{"formula": "MgSn₃PbSe₅", "sg": "Cm, #8", "case": "ε_[001] = +0.5%, uniaxial", "xc": "GGA-PBEsol", "calculated energy band gap [eV]": 0.0}
{"formula": "Zr₃Ti₂Si₃", "sg": "Cmcm, #63", "case": "(100) plane strained biaxially by -0.5%", "xc": "GGA-PBEsol", "DOS near EF (about ±0.4 eV) [states/eV per atom]": 0.841, "energy relative to the unstrained structure [meV per atom]": 0.393, "mean in-plane stress (negative in compression) [GPa]": -0.786}
{"formula": "Mn₂FeGa₃", "sg": "P4/mmm, #123", "xc": "GGA-PBEsol", "formation energy from the elements [eV atom⁻¹]": -0.1}
{"formula": "YAgSn", "sg": "P63mc", "xc": "BLYP", "calculated energy band gap [eV]": 0.0}
{"formula": "HgPbS₂", "sg": "P4̄m2, #115", "xc": "GGA-PBEsol", "remark": "without LO-TO splitting", "highest phonon wavenumber at q = 0 (without LO–TO splitting) [cm^-1]": 251}
{"formula": "Cd₈Al", "sg": "I4/mmm, #139", "xc": "PET-OMat-S (machine-learned potential)", "single-crystal elastic constant C11 [GPa]": 40.05, "single-crystal elastic constant C12 [GPa]": 51.72, "single-crystal elastic constant C13 [GPa]": 34.62, "single-crystal elastic constant C33 [GPa]": 54.28, "single-crystal elastic constant C44 [GPa]": -4.43}
{"formula": "Ba₂LaBiO₆", "sg": "R3̄, #148", "xc": "MACE-MPA-0+D3(BJ) (machine-learned potential)", "cell volume per atom [Å3/atom]": 17}
{"formula": "tungsten bronze K₂LaNb₅O₁₅", "case": "-3.6% (001) biaxial strain, out-of-plane dimension fixed", "xc": "GGA-PBEsol", "remark": "without LO-TO splitting", "highest phonon wavenumber at q = 0 (without LO–TO splitting) [cm^-1]": 983}
{"formula": "C₃H₁₂AlN", "sg": "R3m, #160", "xc": "HSE06+D3(BJ)", "CBM effective mass [m_e]": 1.70}
{"formula": "Cu₂GaMnSe₄", "sg": "Fmm2, #42", "xc": "HSE", "magnetic moment [μB/atom]": 0.5}
{"formula": "Pt3AgAu", "sg": "Cm", "case": "R3m order", "xc": "PET-MAD-S 1.6 (machine-learned potential)", "total energy with respect to the Cm-ordered phase [meV per atom]": 9.032}
{"formula": "W₂MnPtNi₂", "sg": "P4mm, #99", "case": "(100) plane strained biaxially by +0.8%", "xc": "PBEsol+DMFT", "calculated energy band gap [eV]": 0.0}